Computed values

Task: estimate the DFT (PBEsol) result for the band of the up-and-down vibration of H bonded to three Mo (mixed with the in-plane vibration of H bonded to three Mo; one mode per cell) at the reacting site after the step NH3 → NH2* + H* (NH3 dissociates at a bond to H) on bare (110)-oriented Mo (simulation cell of 1.1 nm²) (remark: such values missed their lab check in r2SCAN+rVV10; the product may have lower forms).
Answer: harmonic vibrational frequency 1190 1/cm

Task: estimate the ωB97M-V//PBE0-D3(BJ) result for the gas-phase reaction ZnMe(tBu) → ZnHMe + Me2C=CH2 (remark: not checked against measurements).
Answer: 298 K reaction enthalpy 65.6 kJ/mol, Gibbs free energy change of the reaction at 298 K and 1 bar 20 kJ/mol, Gibbs free energy change of the reaction at 500 K and 1 bar -13 kJ/mol and Gibbs free energy change of the reaction at 700 K and 1 bar -46 kJ/mol